First-principles data

DFT-r2SCAN gives Hf3Al (space group Cmcm) a net magnetization of 0.0 μB per atom.
HSE06+D3 gives CaPb23O24 (space group #38) a net magnetization of 0.0 μB per atom.
DFT-r2SCAN predicts that FeCo6Ge (space group P-6m2) has a net magnetization of 1.6 μB per atom.
r²SCAN+rVV10 predicts that Zn3Te2Se (space group Imm2) has a net magnetization of 0.0 μB per atom.
DFT-r2SCAN gives NaSr6Nb(BO3)6 (space group #148) a net magnetization of 0.0 μB per atom.
HSEsol predicts that Ag8Ga8Te7SeS8 (space group #1) has a net magnetization of 0.0 μB per atom.
DFT-r2SCAN predicts that RuNb15N16 (space group #42) (remark: the magnetic order is undecided) has a net magnetization of 0.0 μB per atom.
vdW-DF-cx predicts that Hf8PTe7Se32 (space group C2/m) has a net magnetization of 0.0 μB per atom.
DFT-r2SCAN gives La4Zn3O9 (space group #62) a net magnetization of 0.0 μB per atom.
DFT-r2SCAN gives Hf3Pd12Cd (space group #123) a net magnetization of 0.0 μB per atom.
r²SCAN+rVV10 gives Y3Te2Se (space group C2/m) a net magnetization of 0.0 μB per atom.
DFT-r2SCAN predicts that La6FeSn2 (space group P-62m) has a net magnetization of 0.0 μB per atom.
DFT-r2SCAN predicts that Ca2Ru3O8 (space group #12) has a net magnetization of 0.0 μB per atom.
DFT-r2SCAN gives Ta4GaB (space group #124) a net magnetization of 0.0 μB per atom.
B3LYP gives Ba7BiW8O32 (space group #1) (remark: the magnetic order is undecided) a net magnetization of 0.0 μB per atom.
vdW-DF3-opt2 gives zinc-blende MgTe a net magnetization of 0.0 μB per atom.
HSEsol predicts that La7Ga16ZrO36 (space group #1) (remark: the magnetic order is undecided) has a net magnetization of 0.0 μB per atom.
DFT-r2SCAN predicts that Zr7TiTa8C16 (space group #2) has a net magnetization of 0.0 μB per atom.
DFT-HSE06 gives tavorite-type LiV(PO4)F (remark: the magnetic order is undecided) a net magnetization of 0.2 μB per atom.
DFT-r2SCAN gives Sr15CaSc32O64 (space group #42) a net magnetization of 0.0 μB per atom.
DFT-r2SCAN gives Pt6Cu5 (space group P1) a net magnetization of 0.0 μB per atom.
DFT-r2SCAN predicts that Cr2Mn3Ga (space group #123) has a net magnetization of 0.8 μB per atom.
rev-vdW-DF2 gives ScSeBr (space group #59) a net magnetization of 0.0 μB per atom.
DFT-r2SCAN gives OsNb8Mo3O32 (space group #1) a net magnetization of 0.0 μB per atom.
DFT-r2SCAN gives LaHf3N4 (space group #166) a net magnetization of 0.0 μB per atom.
DFT-PBEsol gives TbRh3Sn2 (space group #164) (remark: 4f moments left out) a net magnetization of 0.0 μB per atom.
DFT-r2SCAN gives Ti2Ta3B6 (space group #38) a net magnetization of 0.0 μB per atom.
r²SCAN+rVV10 gives TeSe (space group #152) a net magnetization of 0.0 μB per atom.
r²SCAN+rVV10 gives LiTi3Te6 (space group P-31m) (remark: the magnetic order is undecided) a net magnetization of 0.1 μB per atom.
DFT-r2SCAN predicts that LaB2O4Cl (space group #2) has a net magnetization of 0.0 μB per atom.
DFT-HSE06 gives Ra3SiO (space group #62) a net magnetization of 0.0 μB per atom.
r²SCAN+rVV10 predicts that Ti2AlN (space group P63/mmc) has a net magnetization of 0.0 μB per atom.